Compound	Space group	System	Functional	Result
Mg2Zn3S4Se	R3m	-	PET-OMAD-S (machine-learned potential)	lowest ω_opt(Γ) (< 0 if imaginary) 32.84 cm^-1
Sc2Ir	I4/mmm	-	DFT-PBEsol	lowest ω_opt(Γ) (< 0 if imaginary) 151.6 cm^-1; phonon contribution to the basal-plane electrical resistivity at room temperature 49.10 μΩ·cm; ρ_c (phonon-limited, 300 K) 23.96 μΩ·cm; mean free path of electrons at room temperature 3.739 nm
Ca3SiO	Imma	-1% isotropic strain within the (001) plane	DFT-r2SCAN	lowest ω_opt(Γ) (< 0 if imaginary) 18.77 cm^-1
Ga2Al3O8	C2/m	+2% isotropic strain within the (010) plane	DFT-PBEsol	lowest ω_opt(Γ) (< 0 if imaginary) 156.4 cm^-1
stannite Cu2HgSnSe4	I-42m	+1.5% shear strain between [001] and [110]	PET-MAD-S 1.6+D3(BJ) (machine-learned potential)	lowest ω_opt(Γ) (< 0 if imaginary) 34.59 cm^-1
Cd2AsI	I-42d	1 GPa	SevenNet-0 (machine-learned potential)	lowest ω_opt(Γ) (< 0 if imaginary) 37.38 cm^-1
InGa3P3Sb	Pm	shear strain of +2.25% between the [010] and [100] directions	MACE-MPA-0 (machine-learned potential)	lowest ω_opt(Γ) (< 0 if imaginary) 49.86 cm^-1
SrPdAuSi2	I-4m2	+2.4% axial strain in the [110] direction	DFT-PBEsol	lowest ω_opt(Γ) (< 0 if imaginary) 49.54 cm^-1
La2Ge2Te	R-3m	-	DFT-HSE06	lowest ω_opt(Γ) (< 0 if imaginary) 87.41 cm^-1
MgAu2SnSSe3	Cm	-	DFT-PBEsol	lowest ω_opt(Γ) (< 0 if imaginary) -33.54 cm^-1
Cs2LiWF6	Fm-3m	-	DFT-r2SCAN	lowest ω_opt(Γ) (< 0 if imaginary) 31.57 cm^-1
rock salt cadmium sulphide	-	+4.5% axial strain in the [001] direction	vdW-DF-C09	lowest ω_opt(Γ) (< 0 if imaginary) 31.85 cm^-1
Rh2CuSn	Fm-3m	lattice parameters set to Rh2CuGe values	DFT-r2SCAN	lowest ω_opt(Γ) (< 0 if imaginary) 221.9 cm^-1
Sn3Si6C	Imm2	+2% isotropic strain within the (001) plane	DFT-r2SCAN	lowest ω_opt(Γ) (< 0 if imaginary) -120.1 cm^-1
Hf2Ge	I4/mcm	shear strain of +3% between the [001] and [110] directions	DFT-PBEsol	lowest ω_opt(Γ) (< 0 if imaginary) 93.89 cm^-1
Na7SbO6	R3	-	DFT-PBEsol	lowest ω_opt(Γ) (< 0 if imaginary) 71.94 cm^-1; ⟨ε_∞⟩ 3.206; n_avg (long-wavelength limit, mean over directions) 1.791; n_e − n_o -0.003
Ni4BP	P4/mmm	-	SevenNet-l3i5 (machine-learned potential)	lowest ω_opt(Γ) (< 0 if imaginary) 124.0 cm^-1
InGaBAs3	Imm2	-	DFT-PBEsol	lowest ω_opt(Γ) (< 0 if imaginary) 51.12 cm^-1
Cu2CaGeTe4	I-42m	-2.4% isotropic strain within the (100) plane	DFT-r2SCAN	lowest ω_opt(Γ) (< 0 if imaginary) 19.16 cm^-1
Li2TlAlSe2S2	C2	-	DFT-PBEsol	lowest ω_opt(Γ) (< 0 if imaginary) 62.02 cm^-1
GeO (germanium monoxide)	P63mc	-	vdW-DF2	lowest ω_opt(Γ) (< 0 if imaginary) 31.37 cm^-1
SrBaNI	P-3m1	-	DFT-PBEsol	lowest ω_opt(Γ) (< 0 if imaginary) 32.13 cm^-1; lattice contribution to the thermal conductivity normal to the c axis at room temperature 1.717 W m-1 K-1
WTiO4	Imm2	-	HSE12	lowest ω_opt(Γ) (< 0 if imaginary) 117.8 cm^-1
Mg5ZnO6	P-3m1	10 GPa	DFT-PBEsol	lowest ω_opt(Γ) (< 0 if imaginary) 109.5 cm^-1; κ_l,avg (300 K) 22.69 W m-1 K-1; lattice contribution to the thermal conductivity normal to the c axis at room temperature 27.50 W m-1 K-1; c-axis lattice thermal conductivity at room temperature 13.07 W m-1 K-1; average lattice thermal conductivity of the isotopically pure crystal at room temperature 24.64 W m-1 K-1